First-principles data

According to PBEsol, the (001) surface of Sc3Zr2Co2 (space group C2/m) (22.3 Å film) has a work function of 2.77 eV. At the BLYP level, the (10-10) surface of Mg3RhCu2In3 (space group P-62m) (19.7 Å thin film) shows a work function of 3.45 eV. According to HISS, the (001) surface of Y2Pt2In3 (space group C2/m) (20.3 Å film) has a work function of 4.10 eV. According to HSE06, the (110) surface of Ti2CO (space group I41/amd) (6.0 Å thin film) has a work function of 3.25 eV. At the r2SCAN+SOC level, the (110) surface of Au2Ag8Zn (space group C2/m) (7.8 Å thin film) shows a work function of 4.20 eV. At the optPBE-vdW level, the (100) surface of Ba2Cu4Zn5 (space group C2/m) (10.2 Å thin film) shows a work function of 2.77 eV. At the TM level, the (110) surface of chrome carbide (Cr3C2) (space group Cmcm) (10.7 Å thin film) shows a work function of 4.32 eV. According to PBEsol, the (110) surface of Sc2RuBi (space group P4/mmm) (9.2 Å thin film) has a work function of 4.05 eV. At the r2SCAN+rVV10 level, the (100) surface of CaLa2Ni2 (space group Cmmm) (4.1 Å thin film) shows a work function of 2.23 eV. At the HSE06 level, the (111) surface of PdIn2 (space group Fm-3m) (14.7 Å thin film) shows a work function of 4.06 eV. At the r²SCAN level, the (10-10) surface of Pd6Sb2P (space group P-62m) (12.0 Å thin film) shows a work function of 4.65 eV. At the TASK level, a (100) film of ordered W0.5Mo0.5 (roughly 8 angstroms thick) shows a work function of 3.38 eV. At the vdW-DF3-opt2 level, the (100) surface of GaAl2PAs2 (space group Immm) (7.2 Å film) shows a work function of 5.13 eV. At the v2-sregTM level, the (110) surface of NbW4Mo (space group Amm2) (7.8 Å thin film) shows a work function of 4.31 eV. According to PBEsol, the (001) surface of rocksalt americium phosphide (14.0 Å thin film) has a work function of 3.72 eV. According to HSE06, the (100) surface of SrZn2Sn2 (space group P21/m) (4.7 Å thin film) has a work function of 3.79 eV.